According to r²SCAN, SrCdFe2O6 in R32, no. 155 has an enthalpy of formation of -1.79 eV/atom.
At the r²SCAN level, Be7B2C3 in R3m, no. 160 shows a density of 2.48 g/cm^3, an energy relative to the most stable decomposition products of 68 meV per atom and an E_coh per atom of 5.33 eV/atom.
According to HSE, CsPt2Al in I-42d, no. 122 has a computed minimum direct band gap of 0.67 eV and a computed SOC-corrected band gap of 0.40 eV.
At the r²SCAN level, the (131) facet of HfTi2Cr3Ge3 in Amm2, no. 38 shows a specific surface energy of 1.82 J m⁻².
At the r²SCAN+rVV10 level, PtCu2P2 in P21/c shows an enthalpy of formation of -0.24 eV/atom.
According to r²SCAN+rVV10, RuSF2 in P21/c, no. 14 (remark: the magnetic order is undecided) has a net spin moment of 0.03 μ_B/atom.
According to r²SCAN+DMFT at 600 K with J = 1.09 eV and a fixed double counting, B20 MnSi in P213 (j: 1.09, double counting: fixed, bands: r2scan, kelvin: 600) has a share of the density of states projected onto magnetic ions at the poorer gap edge in dynamical mean-field theory (0 if there is no gap or a wide band sets it) of 0.00 %.
According to r²SCAN+rVV10, Ca3LaAs3 in R3c, no. 161 has an enthalpy of formation of -1.52 eV/atom.
At the r²SCAN+U level, CuNiHfO4 in P4/nmm, no. 129 shows an enthalpy of formation of -2.02 eV/atom.
At the r²SCAN+rVV10 level, Mn5CP2 in C2/m, no. 12 shows a net spin moment of 0.00 μ_B/atom.
At the r²SCAN+U level, Sr2LaCoO5 in C2, no. 5 shows a computed band gap E_g of 1.80 eV.
According to r²SCAN, BaMg2Sn in Cmcm has an enthalpy of formation of -0.45 eV/atom.
At the r²SCAN level, AcNi2Ge in R-3m shows a B_0 of 96 GPa.
At the r²SCAN+rVV10 level, ZnSn3Sb2 in I-4m2, no. 119 shows an enthalpy of formation of -0.04 eV/atom.
According to r²SCAN, Ba4CuN3 in C2/m, no. 12 has a volume per atom of 27.6 A^3/atom.
According to r²SCAN, In4C in P-1 has a density of 6.42 g/cm^3, an E_coh per atom of 3.43 eV/atom and an electronic DOS g(E_F) of 0.37 per eV per atom.
According to HSE, KYbZnTa2N5 in Cc, no. 9 has a net spin moment of 0.00 μ_B/atom.
According to r²SCAN, TaWFe6 in R-3m, no. 166 has a density of 11.21 g/cm^3, an energy relative to the most stable decomposition products of 210 meV per atom, an E_coh per atom of 5.32 eV/atom and an electronic DOS g(E_F) of 0.92 per eV per atom.
According to r²SCAN, Ta4Zn3 in P6/mmm, no. 191 (without spin polarization) has a volume per atom of 15.9 A^3/atom.
According to r²SCAN, Li2Ti2VN5 in P-1, no. 2 has a net spin moment of 0.00 μ_B/atom.
At the GGA-PBEsol level, WNiP in P-62m shows a net spin moment of 0.00 μ_B/atom.
At the r²SCAN+U level, LiFeP2O7 in P-1, no. 2 shows a density of 3.11 g/cm^3.
According to r²SCAN+U, BaSrTiF6 in P21/c, no. 14 has an enthalpy of formation of -3.89 eV/atom.
At the r²SCAN+U level, orthorhombic LaTiO3 in Pnma shows a largest altermagnetic splitting between spin-up and spin-down bands of 0.03 eV, an average altermagnetic (AM) splitting of opposite-spin bands of 0.009 eV and an energy gain of the most stable altermagnetic configuration over the lowest non-altermagnetic one of 2.2 meV per magnetic atom.